Task: estimate the DFT (PBEsol) result for monoclinic GeSiO4 [#9].
Answer: volume per atom 15 A^3/atom

Q: What does DFT (PBE) give for orthorhombic Cu2AuAg [#25]?
A: The volume per atom is 15 A^3/atom.

Task: estimate the DFT (PBEsol) result for tetragonal NaBiF2Br2 [#99] (+2% biaxial strain in the (001) plane).
Answer: lowest optical phonon frequency at Γ (imaginary shown as negative) 19.83 1/cm

Task: estimate the DFT (PBE) result for hexagonal Mn2SeTe [#187].
Answer: volume per atom 21 A^3/atom

Q: What does SCAN give for trigonal BSc2N3 [#156]?
A: The theoretical Eg^dir is 2.651 eV.

Task: estimate the DFT (r2SCAN) result for Mo6C5 [C2/m].
Answer: near-Fermi-level density of states (DOS, window half-width ≈ 0.4 eV) 0.577 states/eV per atom

Q: What does DFT (PBEsol) give for rhombohedral TiBiFe2O6 [#146]?
A: The a is 5.270 Å, the lattice constant c is 14.06 Å, the density ρ is 6.845 g/cm3 and the mean NN distance is 1.984 Å.

Q: What does DFT (PBEsol) give for Sc3Ga5BAl3N12 [P31m] (-1% biaxial strain in the (10-10) plane) (remark: without LO-TO splitting)?
A: The highest Γ-point phonon frequency is 807 1/cm.

Task: estimate the PET-OMAD-S (machine-learned potential) result for GaAl2NAs2 [P3m1].
Answer: lowest optical phonon frequency at Γ (imaginary shown as negative) 55.28 1/cm

Q: What does DFT (PBE) give for trigonal MgCd2ZnS4 [#156] (-1.2% uniaxial strain along [11-20])?
A: The E_strained − E_unstrained is 0.522 meV atom⁻¹ and the stress along the uniaxial loading direction (positive for tension) is -0.625 GPa.

Task: estimate the DFT (PBE) result for monoclinic HfGe3O8 [#10].
Answer: harmonic average of the effective mass of holes over crystal directions 1.598 m0

Q: What does WC give for a 2D slab of VNbS4 (-1% uniaxial strain along a shortest lattice vector)?
A: The net spin moment is 0.2 μB/atom.